First-principles data

TASK run on carbon substituting for oxygen near the interface of amorphous HfO2 on amorphous InGa3Zn2O8, 6.8 Å into the a-InGa3Zn2O8 from interface 2 (remark: one site in one model; one charge is only metastable; the glass itself may hold the carrier; includes a wider rearrangement of the stack; an unsure charge correction; its depth differs with its charge; the same calculation in HSE06 missed its lab check) finished: trap energy E_T − E_V for the +4/+3 transition, with respect to the a-InGa3Zn2O8 valence band = 3.08 eV
hybrid DFT (HSE06) run on Cu on Ga's site near the interface of amorphous Al2O3 on amorphous InGa3Zn2O8, 0.4 Å into the amorphous InGa3Zn2O8 from interface 1, at a site bonded to 4 O (remark: one site in one model; a metastable level; the glass itself may hold the carrier; includes a wider rearrangement of the stack; involves a charge at which the stack's own anions bond to each other; not converged with the cell's size; an unsure charge correction; a broken-symmetry spin state; its depth differs with its charge) finished: trap energy E_T − E_V for the +4/+3 transition, with respect to the a-InGa3Zn2O8 valence band = 2.42 eV, E_CBM(a-InGa3Zn2O8) − ε(+4/+3) = 0.45 eV, trap energy E_T − E_V for the +4/+3 transition, with respect to the a-Al2O3 valence band = 2.16 eV, E_CBM(a-Al2O3) − ε(+4/+3) = 3.28 eV